Pt2PdNiGe4 (Pm); optB88-vdW; mean density of states in a window of roughly ±0.2 eV centred on E$_F$: 0.315 states/eV per atom
PtPdNi$_2$Si$_4$ (Pm), uniaxial strain ε = +0.75% along [010]; GGA-PBE; mean density of states in a window of roughly ±0.2 eV centred on E$_F$: 0.268 states/eV per atom; E$_{strain}$: 0.284 meV/atom; uniaxial tensile stress (negative in compression): 0.816 GPa